When In17ZrSe27 (space group P1) is calculated with r²SCAN+rVV10, the V/N is 26.0 Å3/atom.
We ran TASK on Ca3BN3 (space group P4/mmm) and found that its calculated TASK lowest direct band gap minus fundamental band gap is 0.04 eV.
We ran r²SCAN on Co8Rh15ZrS32 (space group Cm) and found that its density is 5.44 g/cm3, its decomposition energy (negative if stable) is 5 meV/atom, its cohesive energy of the solid is 4.59 eV atom⁻¹ and its N(EF) is 0.05 per eV per atom.
When the (010) surface plane of ordered TaTe0.5S1.5 (space group Imm2) is calculated with r²SCAN, the γ_surf is 0.04 J m-2.